Calculated properties

* Mg3Rh3In (R-3m), neutral In-on-Mg antisite, 28-atom cell: DFT (PBEsol) density of states within about 0.4 eV of the Fermi level 0.282 states/eV per atom
* Hf2RuRh (Fm-3m), Ag substituting for Rh, 1 in 8: r²SCAN+rVV10 density of states within about 0.4 eV of the Fermi level 0.658 states/eV per atom